compound; space group; system; method; remark; result
RbSnBi; P63mc; neutral Sn vacancy, 24-atom cell; HSE; -; calculated gap between filled and empty levels 0.000 eV
LaCoAl; Pbcm; (1 0 0) slab, 5.6 Å film; GGA-PBEsol; -; work function 2.3 eV
CaAuGa; -; (100) film, about 8 Å thick (on the ordered crystal's own axes), with Sr for the outermost Ca; GGA-PBEsol; -; work function 2.6 eV
Ni3InSn5; P6/mmm; neutral Sn vacancy (next to 6 Ni), 27-atom cell; HSE; -; density of states within about 0.4 eV of the Fermi level 0.429 states/eV per atom
FeIr2; C2/m; -; HSE12s; not the ground state; net moment 1.4 μB per atom
Sr6IrRh; Amm2; neutral C interstitial, 24-atom cell; mTASK; -; density of states within about 0.4 eV of the Fermi level 0.574 states/eV per atom
ZrTiSi; I4/mmm; (0 0 1) slab, 22.0 Å film; GGA-PBEsol; -; density of states within about 0.2 eV of the Fermi level 1.058 states/eV per atom
Sc3Au2Al2Zn2; Cm; -; HISS+SOC; -; density of states within about 0.4 eV of the Fermi level 0.329 states/eV per atom